Calculated properties

When magnesium sitting on gallium or indium sites where the In0.25Ga0.75N layer meets the underlying GaN(0001) (2.85×10¹⁴ atoms/cm²) is calculated with HSE, the segregation energy (from the interior of GaN) is -0.08 eV, the segregation energy (from the interior of In0.25Ga0.75N) is -0.01 eV and the partition energy (inside In0.25Ga0.75N less inside GaN) is -0.07 eV.
We ran r²SCAN on an interstitial Cl atom at the interface between C54-TiSi2(111) and the Si(001) substrate (0.56×10¹⁴ atoms/cm²) (remark: another sort of site lies lower; an idealized interface; this method failed its lab check) and found that its segregation energy (from the interior of Si) is -2.31 eV, its segregation energy (from the interior of C54-TiSi2) is -4.11 eV and its shift of the electron barrier (doped less clean) is 0.00 eV.
We ran r²SCAN on substitutional C on Ge or Si sites at the Si0.5Ge0.5/Ge(001) interface (1.55×10¹⁴ atoms/cm²) (remark: the alloy is an ordered stand-in) and found that its segregation energy (from the interior of Ge) is -0.22 eV, its segregation energy (from the interior of Si0.5Ge0.5) is -0.06 eV, its partition energy (inside Si0.5Ge0.5 less inside Ge) is -0.16 eV and its shift of the band offsets (Si0.5Ge0.5 less Ge) is 0.01 eV.
We ran r²SCAN on CoSi2(110) contact to Si(110) with germanium substituted for silicon at the interface (1.59×10¹⁴ atoms/cm²) (remark: the contact is strongly strained; an idealized interface; this method failed its lab check) and found that its segregation energy (from the interior of Si) is -0.01 eV, its segregation energy (from the interior of CoSi2) is -0.67 eV and its partition energy (inside CoSi2 less inside Si) is 0.66 eV.
We ran r²SCAN on Cl as an interstitial at the interface of NiGe(101) on Ge(111) (1.79×10¹⁴ per cm²) (remark: another sort of site lies lower; a lone dopant may differ; an idealized interface; this method failed its lab check) and found that its segregation energy (from the interior of Ge) is -2.55 eV, its segregation energy (from the interior of NiGe) is -3.88 eV and its partition energy (inside NiGe less inside Ge) is 1.33 eV.
We ran r²SCAN on sulfur substituted for germanium or silicon at the interface of Ge grown on Si(001) (1.69×10¹⁴ atoms/cm²) and found that its segregation energy (from the interior of Si) is 0.01 eV, its segregation energy (from the interior of Ge) is -0.09 eV and its partition energy (inside Ge less inside Si) is 0.11 eV.
When carbon occupying the arsenic site at the boundary between the Al0.25Ga0.75As layer and the underlying GaAs(001) (1.56×10¹⁴ atoms/cm²) is calculated with r²SCAN, the segregation energy (from the interior of GaAs) is -0.12 eV, the segregation energy (from the interior of Al0.25Ga0.75As) is -0.04 eV and the partition energy (inside Al0.25Ga0.75As less inside GaAs) is -0.08 eV.
When the GeO2/Ge(001) interface containing F interstitials (1.55×10¹⁴ atoms/cm²) is calculated with HSE (remark: a nearly equal site gives another shift; a lone dopant may differ; an idealized interface; this method failed its lab check), the segregation energy (from the interior of Ge) is -0.96 eV.
When Sb_Si at the MoSi2(110)/Si(001) interface (1.12×10¹⁴ atoms/cm²) is calculated with r²SCAN (remark: the reference site may not be converged; an idealized interface; this method failed its lab check), the segregation energy (from the interior of Si) is -0.94 eV, the segregation energy (from the interior of MoSi2) is -2.17 eV and the partition energy (inside MoSi2 less inside Si) is 1.24 eV.
When S in place of Ge at the interface of GaAs on Ge(001) (1.55×10¹⁴ per cm²) is calculated with HSE, the segregation energy (from the interior of Ge) is -0.74 eV and the shift of the band offsets (GaAs less Ge) is 0.46 eV.
We ran r²SCAN on the GaAs/Ge(001) interface containing F interstitials (0.78×10¹⁴ atoms/cm²) and found that its segregation energy (from the interior of Ge) is -0.61 eV and its segregation energy (from the interior of GaAs) is -0.17 eV.
When Be in place of Ge or Si at the interface of Si0.75Ge0.25 on Si(110) (0.6×10¹⁴ per cm²) is calculated with r²SCAN (remark: the alloy is an ordered stand-in), the segregation energy (from the interior of Si) is -0.29 eV and the segregation energy (from the interior of Si0.75Ge0.25) is 0.04 eV.
We ran r²SCAN on tellurium occupying the silicon site at the interface of GaP grown on (001)-oriented silicon (0.84×10¹⁴ atoms/cm²) and found that its segregation energy (from the interior of Si) is -0.07 eV.
When zirconium substituting for gallium at the Pt(110)/β-Ga2O3(100) interface (1.89×10¹⁴ atoms/cm²) is calculated with HSE (remark: the reference site may not be converged; a lone dopant may differ; an idealized interface; the same calculation in r2SCAN failed its lab check on Si and Ge), the segregation energy (from the interior of β-Ga2O3) is -1.75 eV.
When As_Si at the Ti5Si3(10-11)/Si(001) interface (1.69×10¹⁴ atoms/cm²) is calculated with HSE (remark: another sort of site lies lower; the contact is strongly strained; an idealized interface; the same calculation in r2SCAN failed its lab check), the segregation energy (from the interior of Si) is -1.17 eV, the segregation energy (from the interior of Ti5Si3) is 0.04 eV and the partition energy (inside Ti5Si3 less inside Si) is -1.21 eV.
We ran r²SCAN on magnesium impurity on the gallium site at the ErAs(001)-on-GaAs(001) interface, arsenic-terminated (1.56×10¹⁴ atoms/cm²) (remark: an idealized interface; this method failed its lab check on Si and Ge) and found that its segregation energy (from the interior of GaAs) is -0.27 eV.